## polar o-phase (Pca21) Hf0.5Zr0.5O2 (100) film with 6 layers of metal ions and vacuum on both sides, polar axis c, Hf and Zr in alternate planes, at -3% biaxial strain, bare
HSE06 on r2SCAN+rVV10 geometries results
remark: not checked against measurements; the k-mesh can miss a band edge
electron affinity of the P+ face measured from the bulk E_C: 3.05 eV
electron affinity E_vac − E_C (bulk E_C, surface with negative bound polarization charge): 3.23 eV

## polar o-phase (Pca21) HfO2 (101) film with 8 layers of metal ions and vacuum on both sides, polar axis c, with 1 × (NH2⁻ added on the positive face and H⁺ added on the negative face) per 36 Å² cell
r2SCAN+rVV10 results
remark: not checked against measurements; sensitive to the arrangement of H; the k-mesh can miss a band edge
electron affinity of the P+ face measured from the bulk E_C: 1.59 eV
electron affinity E_vac − E_C (bulk E_C, surface with negative bound polarization charge): 1.23 eV

## free-standing (001) slab of tetragonal (P42/nmc) ZrO2 with 6 cation layers, indexed on a 3.6 × 3.6 × 5.2 Å cell, with 1 × (O added as a peroxide) on each face per 26 Å² cell
HSE06 on r2SCAN+rVV10 geometries results
remark: not checked against measurements; the k-mesh can miss a band edge
mean electron affinity χ of the two faces, referenced to the bulk conduction band minimum: 3.24 eV